Computed values

Q: What does HSE06 give for interstitial O in Sr2Hf3O8 (space group C2/m)?
A: The (+1/+2) CTL above the VBM is 0.70 eV, the (+1/+2) CTL below the CBM is 5.25 eV, the (0/+1) CTL above the VBM is 0.90 eV, the (0/+1) CTL below the CBM is 5.05 eV, the (−1/0) CTL above the VBM is 2.87 eV and the (−1/0) CTL below the CBM is 3.08 eV.